DFT results

In6Mg5Sr(010) (space group Cmmm, orthorhombic), slab thickness = 21.2 Å by DFT-r2SCAN → calculated bandgap energy 0.00 eV
AuCo2CuNiPt3 (space group P-1, triclinic) by DFT-HSE06 → calculated bandgap energy 0.00 eV
Ni2Pt (space group Cmcm, orthorhombic) by DFT-HSE06 → calculated bandgap energy 0.00 eV
AgOF (space group C2/m) by r²SCAN-L → calculated bandgap energy 0.00 eV
Au2Pd8Te(110) (space group C2/m, monoclinic), slab thickness = 3.9 Å by DFT-HSE06 → calculated bandgap energy 0.00 eV
Co2Ga5La(100) (space group Immm, orthorhombic), slab thickness = 6.0 Å by DFT (LDA) → calculated bandgap energy 0.00 eV
Al2SiTe (space group I-42d), (110) surface, 14.7 Å film by DFT-PBEsol → calculated bandgap energy 0.39 eV
In2GeTe (space group I-42d), (110) surface, 4.5 Å film by DFT-r2SCAN → calculated bandgap energy 1.52 eV